r²SCAN+U predicts that RaNi3V2O8(OH)2 (R-3m, rhombohedral) has a magnetic moment of 0.00 μB per atom.

DFT-r2SCAN gives Rb2CoAgH6 (P-3m1, trigonal) an electron effective mass of 1.00 electron masses.

DFT-r2SCAN gives BaRuPoO6 (P312, trigonal) a mean Bader basin volume (Ba) of 26.2 Å³, a mean Bader basin volume (Ru) of 9.9 Å³, a mean Bader basin volume (Po) of 14.3 Å³ and a mean Bader basin volume (O) of 16.1 Å³.

DFT-r2SCAN predicts that Zr2CuAg (P4mm, tetragonal) has a nearest neighbours (Cu–Ag) of 2.77 Å, a nearest neighbours (Zr–Cu) of 2.82 Å and a nearest neighbours (Zr–Ag) of 2.87 Å.

DFT-r2SCAN gives Sr2IrZn2 (C2/m, monoclinic) a states at the Fermi level of 0.46 per eV per atom.

r²SCAN+rVV10 predicts that C7H17Cl2F3N2O4Pt (P-1, triclinic) has a formation energy of -0.62 eV per atom.

DFT-r2SCAN predicts that Ag3SbO4 (P4_122, tetragonal) has an electron density of states mass of 0.40 m_e, an effective density of conduction states at 300 K of 6.3e+18 per cm³, a distance to the next conduction band of 2.04 eV, a hole mass of 3.1 m_e, a hole density of states mass of 4.5 m_e and an effective density of valence states at 300 K of 2.4e+20 per cm³.

DFT-r2SCAN gives ZrInAl (I4_1/amd, tetragonal) a reflectance (450 nm) of 50 %, a reflectance (550 nm) of 53 %, a reflectance (633 nm) of 52 % and a reflectance (650 nm) of 52 %.

r²SCAN+rVV10 predicts that Sn6AsSe3S2 (C2/m, monoclinic) has a colour CIELAB (L*) of 83, a colour CIELAB (a*) of -3, a colour CIELAB (b*) of -3 and a colour CIELAB (C*) of 4.

DFT-r2SCAN predicts that LiBa3TaO6 (R-3c) has a mean Bader charge (Li) of 0.91 e, a mean Bader charge (Ba) of 1.55 e, a mean Bader charge (Ta) of 2.93 e and a mean Bader charge (O) of -1.41 e.

DFT-HSE06 predicts that C13H10Br2FNO (P-1, triclinic) has a calculated band gap of 3.24 eV.

r²SCAN+rVV10 predicts that ordered Cs0.5K0.5EuI3 (Amm2, orthorhombic) has a band centre from the valence band top (filled shells, Eu 4f) of -0.11 eV, an electrons per atom (filled shells, I 5p) of 5.4 and a band centre from the valence band top (filled shells, I 5p) of -3.72 eV.

DFT-r2SCAN gives NbIrB3 (Cmcm, orthorhombic) a volume of 9.6 Å³ per atom.

r²SCAN+U predicts that Zn2CoTa2O8 (C2/c, monoclinic) has a calculated least direct gap of 3.49 eV and a calculated band gap with spin-orbit coupling of 3.32 eV.

DFT-r2SCAN predicts that Cr2CoPt8 (C2/m, monoclinic) has a formation energy of -0.24 eV per atom.

DFT-r2SCAN predicts that YScAs2 (P4/mmm, tetragonal) has an electrons per atom (filled shells, Y 4d) of 2.0, an electrons per atom (filled shells, Sc 3d) of 1.7, a band centre from the Fermi level (filled shells, Sc 3d) of -2.26 eV, an electrons per atom (filled shells, As 4s) of 1.6, a band centre from the Fermi level (filled shells, As 4s) of -10.50 eV and an electrons per atom (filled shells, As 4p) of 4.0.

r²SCAN+U gives Ca2Cu3O5 (Immm) a formation energy of -1.76 eV per atom.

DFT-r2SCAN predicts that TiRuIr2 (P4/mmm) has an electrons per atom (filled shells, Ti 3d) of 2.8, a band centre from the Fermi level (filled shells, Ti 3d) of -2.42 eV, an electrons per atom (filled shells, Ru 4d) of 7.3, a band centre from the Fermi level (filled shells, Ru 4d) of -2.66 eV, an electrons per atom (filled shells, Ir 5d) of 7.9 and a band centre from the Fermi level (filled shells, Ir 5d) of -3.30 eV.

DFT-r2SCAN predicts that RaAu2(SO4)4 (C2/m, monoclinic) has a mean Bader basin volume (Ra) of 29.0 Å³, a mean Bader basin volume (Au) of 20.6 Å³, a mean Bader basin volume (S) of 3.7 Å³ and a mean Bader basin volume (O) of 16.4 Å³.

DFT-HSE06 gives Hf2TiNi4As4 (Pm) a calculated band gap with spin-orbit coupling of 0.00 eV.

r²SCAN+rVV10 gives SrAl2Po4 (Cccm, orthorhombic) a quadrupole coupling size (Al) of 0.451 MHz and a highest NQR line (Al) of 0.121 MHz.

r²SCAN+U gives LiBaVF6 (C2, monoclinic) a magnetisation of 0.17 T.

r²SCAN shifted to the HSE06 gap gives CsTaN2 (I-42d) an onset of direct absorption at 1 per μm of 3.26 eV, a calculated onset above band gap of 0.07 eV, an onset of direct absorption at 10 per μm of 3.51 eV, a direct absorption at 589 nm of 0.00 per μm and an efficiency of an ideal solar cell 0.5 μm thick by direct absorption of 2.4 %.

DFT-r2SCAN predicts that Ca3PtO6 (R-3, rhombohedral) has a plasma frequency of 1.11 eV, a rms Fermi velocity of 1.04 ×10⁵ m/s, a resistivity times mean free path of 44.3 ×10⁻¹⁶ Ω m², a lowest plasma frequency of 0.92 eV, a highest plasma frequency of 1.19 eV and a resistivity times mean free path along best axis of 38.6 ×10⁻¹⁶ Ω m².

DFT-r2SCAN predicts that VMoRuPt (Pmmm, orthorhombic) has a nearest neighbours (Mo–Ru) of 2.70 Å and a nearest neighbours (V–Pt) of 2.70 Å.

r²SCAN+rVV10 shifted to the HSE06 gap predicts that BaPuO2(TeO3)2 (C2/m, monoclinic) has a refractive index at 589 nm (at 52° from a) of 1.97, a refractive index at 589 nm (along b) of 2.10 and a refractive index at 589 nm (at 31° from c) of 2.15.

DFT-r2SCAN gives TiMo2CoP4 (P-3m1) a plasma frequency of 3.68 eV, a rms Fermi velocity of 3.61 ×10⁵ m/s, a resistivity times mean free path of 14.1 ×10⁻¹⁶ Ω m², a lowest plasma frequency of 3.56 eV, a highest plasma frequency of 3.91 eV and a resistivity times mean free path along best axis of 13.9 ×10⁻¹⁶ Ω m².

DFT-r2SCAN gives MgCu4Ag (F-43m, cubic) a shear modulus of 46.5 GPa, a Young's modulus of 123 GPa, a Poisson ratio of 0.33, a density of 7.81 g/cm³, a hydrostatic bulk modulus of 119 GPa and a universal anisotropy index of 0.14.

DFT-r2SCAN gives SrNiPdSn2 (I-4m2) a quadrupole coupling size (Ni) of 1.69 MHz, a highest NQR line (Ni) of 0.847 MHz, a field gradient Vzz (Pd) of 2.12 ×10²¹ V/m², a field gradient's asymmetry (Pd) of 0.00, a quadrupole coupling size (Pd) of 33.8 MHz and a highest NQR line (Pd) of 10.1 MHz.

DFT-r2SCAN predicts that Sr6AgIn5 (Cmmm) has a plasma frequency of 4.06 eV, a rms Fermi velocity of 6.08 ×10⁵ m/s, a resistivity times mean free path of 20.0 ×10⁻¹⁶ Ω m², a lowest plasma frequency of 3.89 eV, a highest plasma frequency of 4.16 eV and a resistivity times mean free path along best axis of 19.5 ×10⁻¹⁶ Ω m².

r²SCAN+rVV10 predicts that C12H11ClN4O (P-1) has an electron effective mass of 12.00 electron masses.

DFT-r2SCAN gives Na6Au2O (Fm-3m, cubic) a mean Bader basin volume (Na) of 10.8 Å³, a mean Bader basin volume (Au) of 52.5 Å³ and a mean Bader basin volume (O) of 20.2 Å³.